DFT results

BeIn$_8$PbSe$_{20}$Zn$_5$ (I-4, #82) by r²SCAN+rVV10 -> shear elastic modulus 21 GPa, elastic modulus (E) 52 GPa
FeN$_2$Ti (Pmma, #51) by r²SCAN -> shear elastic modulus 71 GPa, elastic modulus (E) 190 GPa
HHf$_2$N$_5$Zr$_2$ (C2, #5) by PBEsol -> shear elastic modulus 146 GPa, elastic modulus (E) 359 GPa
VMnP (Pnma) by r²SCAN -> shear elastic modulus 115 GPa, elastic modulus (E) 284 GPa